Calculated properties

[HSE06] monoclinic Ni4MoTiSi9 (Cm, no. 8), substitutional copper impurity at the nickel site (site 4 of 4), 1 in 12: substitution energy E_sub = 2.23 eV
[r²SCAN+SOC] orthorhombic GaZr2Y(110) (Cmcm, no. 63), 4.2 Å film: work function = 3.01 eV
[r2SCAN] orthorhombic CoZrSi3(100) (Cmmm, no. 65), 3.8 Å film: nearest-neighbor distance averaged over all atoms = 2.433 angstrom, distance between the top and bottom atomic planes of the slab = 3.134 angstrom, shortest interatomic contact = 2.331 angstrom
[PBEsol+DMFT] tetragonal PtNiCo12Rh2 (I4/mmm, no. 139): largest paramagnetic-state d-shell local moment at long times = 0.795 μB, largest instantaneous d-shell moment m_inst = 1.655 μB, quasiparticle mass enhancement = 2.161
[r2SCAN] hexagonal Sn2In3PdCa3(10-10) (P-62m, no. 189), 6.5 Å film: near-Fermi-level density of states (DOS, window half-width ≈ 0.2 eV) = 0.817 states/eV per atom
[vdW-DF-cx] monoclinic TiZr2S6 (C2/m, no. 12), 2D sheet, 1 layer: energy of cleavage = 0.38 J m⁻²
[r²SCAN+rVV10] orthorhombic AlMgNO (Pca21, no. 29): theoretical widest gap in the density of states around EF = 3.545 eV, theoretical gap between the highest occupied and lowest unoccupied levels = 3.545 eV
[PBEsol] orthorhombic CuCo5Ti6(001) (Immm, no. 71), 18.8 Å film: magnetic moment = 0.13 μB/atom